Simulation summary

At the r2SCAN+rVV10 level, the reaction O-H* + Ru(tmm)(CO)3 → O-Ru(CO)3(tmm·H)* (Ru(tmm)(CO)3 = tricarbonyl(trimethylenemethane)ruthenium) at a full inhibitor layer of benzotriazole (bound by benzotriazole + OH* → C6H4N3* + H2O; 2.1 per nm²), less one molecule per cell, on a-SiO2 slab with 4.1 surface OH per nm² (lateral cell area: 1.45 nm²) (remark: one patch of a glass that a learned potential made; the reference layer relaxed to a lower form; the slab has a lower form) shows a dTS(H–C), reacting atoms of 1.97 angstrom, a dTS(Ru–O), reacting atoms of 2.69 angstrom, a dTS(O–H), reacting atoms of 0.98 angstrom and a dTS(Ru–C), reacting atoms of 3.13 angstrom.